At the HSE06 on r2SCAN geometries level, a Ga atom (bonded to 5 O; 3.53 Å from the defect) at interstitial H (charge -1; as H on metal; nearest metals In at 1.8 Å, Ga at 2.2 Å, Ga at 2.7 Å, Zn at 3.1 Å and In at 3.1 Å) in amorphous In-Ga-Zn-O (In:Ga:Zn = 1:2:1) (remark: such values missed their lab check; a learned potential made the glass; usually not the lowest form at this charge) shows a quadrupole coupling C_Q of ⁷¹Ga of 13.0 MHz.
According to r2SCAN meta-GGA, a Ga atom (bonded to 4 O; to 5 O without the defect; 3.73 Å from the defect) at interstitial H (charge -1; as H on metal; nearest metals Ga at 1.6 Å, Ga at 2.4 Å, Zn at 2.5 Å, Zn at 3.0 Å and In at 3.5 Å) in amorphous In-Ga-Zn oxide (In:Ga:Zn = 2:2:1) (remark: such values missed their lab check; a learned potential made the glass; usually not the lowest form at this charge; includes a lasting rearrangement of the glass; the sign means little, as η is near 1) has a quadrupole coupling C_Q of ⁷¹Ga of -14.2 MHz and a field-gradient asymmetry η of 0.92.
At the LAK on r2SCAN geometries level, a Ga atom (bonded to 4 O; 2.44 Å from the defect) at interstitial H (charge +1; as a hydroxyl; nearest metals Ga at 2.3 Å, Ga at 2.4 Å, Ga at 2.4 Å, Ga at 2.8 Å and Ga at 3.0 Å) in non-crystalline Ga2O3 (remark: such values missed their lab check; a learned potential made the glass) shows a quadrupole coupling C_Q of ⁷¹Ga of -16.8 MHz.
At the LAK on r2SCAN geometries level, a Ga atom (bonded to 4 O; 3.78 Å from the defect) at interstitial H (charge +1; as a hydroxyl; nearest metals In at 2.6 Å, In at 2.6 Å, Zn at 2.8 Å, Ga at 3.0 Å and Ga at 3.0 Å) in low-density amorphous InGaZnO4 (5.53 g/cm³) (remark: such values missed their lab check; a learned potential made the glass) shows a quadrupole coupling C_Q of ⁷¹Ga of -24.7 MHz.